{"compound": "NiCoZr₆", "space_group": "Amm2", "method": "r2SCAN", "ΔEf [eV per atom]": -0.18}
{"compound": "SnCo₅Li₄O₁₂", "space_group": "C2/m", "method": "r2SCAN+U", "ΔEf [eV per atom]": -1.58}
{"compound": "Al₂Au₄Cu₃", "space_group": "C2/m", "method": "r2SCAN", "ΔEf [eV per atom]": -0.21}
{"compound": "Ru₄MgSr₁₀O₂₀", "space_group": "I4/m", "method": "r2SCAN", "ΔEf [eV per atom]": -2.47}
{"compound": "VNb₅Fe₂Se₂₀", "space_group": "Pm", "method": "r2SCAN+rVV10", "ΔEf [eV per atom]": -0.72}
{"compound": "Os₄Gd₃Ge₁₃", "space_group": "Pm3̄n", "method": "r2SCAN", "ΔEf [eV per atom]": -0.31}
{"compound": "ReThKN₄", "space_group": "P2₁/m", "method": "r2SCAN", "ΔEf [eV per atom]": -0.90}
{"compound": "PdBaGeSi₂", "space_group": "I4mm", "method": "r2SCAN", "ΔEf [eV per atom]": -0.52}
{"compound": "Ca2La2Pd3", "space_group": "R-3m", "method": "r2SCAN", "ΔEf [eV per atom]": -0.65}
{"compound": "V₃Ge", "space_group": "P4/mmm", "method": "r2SCAN", "ΔEf [eV per atom]": -0.30, "experiment": "V3Ge (cubic, Pm-3n): formation enthalpy = -141.2 kJ/mol (298 K)"}
{"compound": "Ti4Fe5Zn", "space_group": "P4/mmm", "method": "r2SCAN", "ΔEf [eV per atom]": -0.14}
{"compound": "CrAgO₄", "space_group": "C2/m", "method": "r2SCAN+rVV10", "ΔEf [eV per atom]": -1.22}
{"compound": "Co3Ni", "space_group": "P4/mmm", "method": "r2SCAN", "ΔEf [eV per atom]": 0.01}
{"compound": "MgNi5P2", "space_group": "Immm", "method": "r2SCAN", "ΔEf [eV per atom]": -0.50}
{"compound": "AuAgBaSiTe₄", "space_group": "C2", "method": "r2SCAN+rVV10", "ΔEf [eV per atom]": -0.60}
{"compound": "Sc₂P", "space_group": "Pnma", "method": "r2SCAN", "ΔEf [eV per atom]": -1.13}
{"compound": "Ga₈NiY₂", "space_group": "P4/mmm", "method": "r2SCAN", "ΔEf [eV per atom]": -0.50}
{"compound": "MoPa₂MnO₈", "space_group": "I4̄m2", "method": "r2SCAN+U", "ΔEf [eV per atom]": -3.13}
{"compound": "Sn₂Ni₉Te", "space_group": "P4/mmm", "method": "r2SCAN", "ΔEf [eV per atom]": -0.06}
{"compound": "W₂Nb₃B₆", "space_group": "Cmmm", "method": "r2SCAN", "ΔEf [eV per atom]": -0.67}
{"compound": "Pd₂Ni₂TiHf₂As₄", "space_group": "Pm", "method": "r2SCAN", "ΔEf [eV per atom]": -0.79}
{"compound": "In₃Co₂Y₃", "space_group": "C2/m", "method": "r2SCAN", "ΔEf [eV per atom]": -0.38}
{"compound": "ReU₃Cs₂O₁₂", "space_group": "R3̄m", "method": "r2SCAN+U", "ΔEf [eV per atom]": -2.89}
{"compound": "C3H8AgN5O2", "space_group": "P21", "method": "r2SCAN+rVV10", "ΔEf [eV per atom]": -0.25}
{"compound": "MnF₅", "space_group": "Pnma", "method": "r2SCAN+U+rVV10", "ΔEf [eV per atom]": -1.96}
{"compound": "BS", "space_group": "R3m", "method": "r2SCAN+rVV10", "ΔEf [eV per atom]": -0.48}
{"compound": "GaNi₈Si₂", "space_group": "C2/m", "method": "r2SCAN", "ΔEf [eV per atom]": -0.35}
{"compound": "Y3ScRh4", "space_group": "P4/mmm", "method": "r2SCAN", "ΔEf [eV per atom]": -0.90}
{"compound": "Ir₂HgS₄", "space_group": "Fd3̄m", "method": "r2SCAN", "ΔEf [eV per atom]": -0.47}
{"compound": "ZnRb₃H₅", "space_group": "I4/mcm", "method": "r2SCAN", "ΔEf [eV per atom]": -0.31}
{"compound": "Ga₂Ni₃Tb", "space_group": "P6/mmm", "method": "r2SCAN", "ΔEf [eV per atom]": -0.56}
{"compound": "Yb₂LiF₇", "space_group": "Cmm2", "method": "r2SCAN", "ΔEf [eV per atom]": -3.88}